Within WC, La4As (Pm-3m) is found to have an E_f of -0.31 eV atom⁻¹.

Nb2Ti2CN2 (Imm2) was studied in r2SCAN meta-GGA, where its E_f equals -1.24 eV atom⁻¹.

Within BEEF-vdW, LaCdGa2Al (I-4m2) is found to have an E_f of -0.42 eV atom⁻¹.

Within HSE06 hybrid DFT, YAsO3 (R3m) (remark: doubtful: it includes the strain energy of another functional's geometry) is found to have an E_f of -2.51 eV atom⁻¹.

V3MoO6 (R3) was studied in DFT (PBEsol), where its E_f equals -2.20 eV atom⁻¹.

Within r2SCAN meta-GGA, InGa2Al2P5 (I-4m2) is found to have an E_f of -0.57 eV atom⁻¹.

Within DFT-LDA, SnGeSi4 (P3m1) is found to have an E_f of 0.10 eV atom⁻¹.

Na4H4TeS3 (P1) was studied in DFT-LDA (remark: doubtful: it includes the strain energy of another functional's geometry), where its E_f equals -0.57 eV atom⁻¹.

Ti6Al2N (Fm-3m) was studied in r2SCAN meta-GGA, where its E_f equals -0.70 eV atom⁻¹.

Within r²SCAN+rVV10, CoNi2Cu (R-3m) (remark: doubtful: it includes the strain energy of another functional's geometry) is found to have an E_f of 0.02 eV atom⁻¹.

NaAgPtCl6 (P312) was studied in DFT (PBEsol), where its E_f equals -0.80 eV atom⁻¹.

Within DFT (PBEsol), In2As (P63/mmc) is found to have an E_f of 0.02 eV atom⁻¹.

Within DFT (PBEsol), Pb2Hg2Zn3Te7 (R3m) is found to have an E_f of -0.20 eV atom⁻¹.

Cu2CdSiSTe3 (Cm) was studied in DFT (PBEsol), where its E_f equals -0.21 eV atom⁻¹.

LiSi2Sb3 (Imm2) was studied in optB86b-vdW, where its E_f equals 0.08 eV atom⁻¹.

rock-salt BeTe was studied in rSCAN, where its E_f equals 0.10 eV atom⁻¹.